Simulation summary

crystal, functional, remark, result
Ru(0001) with adsorbed Ru(C2H4)Cl3, optB88-vdW//rev-vdW-DF2, "the same calculation in rev-vdW-DF2 missed its lab check; some starts fell apart, so it may be short-lived", "ΔEf [Ru(s), CH4(g), HCl(g), H2(g) reference] -2.00 eV"
elementary step CH2OH* → CHOH* + H* at the Si/Ti-terminated (0001) surface of Ti5Si3, rev-vdW-DF2, not checked against measurements; the program warned about an electronic state, "reaction energy relative to isolated adsorbed species, without coadsorbate interactions -0.71 eV"